Formula	Case	Functional	Remark	log10 r (r in s⁻¹ per free site) from the gas phase at 1 Torr, 150 °C	log10 r (r in s⁻¹ per free site) from the gas phase at 1 Torr, 250 °C	log10 r (r in s⁻¹ per free site) from the gas phase at 1 Torr, 350 °C	Base-10 logarithm of the forward rate constant in s⁻¹ at 150 °C, with the adsorbed state as the initial state	Base-10 logarithm of the forward rate constant in s⁻¹ at 250 °C, with the adsorbed state as the initial state	Base-10 logarithm of the forward rate constant in s⁻¹ at 350 °C, with the adsorbed state as the initial state
(101) surface of α-cristobalite SiO2 with 4.9 F/nm²	ligand transfer F* + AlF(CH3)2 → CH3* + AlF2(CH3), which hands CH3 to a top Si atom (originally bonded to 3 O and 1 F), 1.63 nm² slab cell	transition-state theory on r2SCAN+rVV10	this method missed its lab check on barriers; a higher saddle may lie on the way	-4.2	-3.5	-3.0	0.7	2.7	4.0